Computed values

YZr4N4 (space group C2/m, monoclinic) by linear response in PBEsol → electron-phonon coupling constant λ 0.52
Ti5CN4 (space group R-3m, rhombohedral) by linear response in r2SCAN → electron-phonon coupling constant λ 0.65
ordered YMg1.5Zn1.5 (space group R3m, rhombohedral) by linear response in r2SCAN → electron-phonon coupling constant λ 0.30
Ti4CO (space group I-4m2), spin-orbit: if heavy by linear response in r2SCAN → electron-phonon coupling constant λ 0.51
LaZnAl3 (space group I4mm) by linear response in r2SCAN → electron-phonon coupling constant λ 0.25
Pd6HgTe2 (space group I-4m2, tetragonal) by linear response in r2SCAN → electron-phonon coupling constant λ 0.64
Nb3S2 (space group I4/mmm, tetragonal) by linear response in r2SCAN → electron-phonon coupling constant λ 0.51
ZnZr8N4 (space group I4/m, tetragonal) by linear response in r2SCAN → electron-phonon coupling constant λ 0.54